Calculated properties

crystal, symmetry, system, theory, remark, result
Sr2CuS3, Immm, on the lattice of Ba2CuS3, SevenNet-l3i5 (machine-learned potential), without LO-TO splitting, highest phonon wavenumber at q = 0 (without LO–TO splitting) 222 cm^-1
HfZr2SiC4, P3m1, -1.5% biaxial strain in the (11-20) plane, LDA, -, strain energy Es 5.187 meV atom⁻¹; mean in-plane stress (negative in compression) -3.727 GPa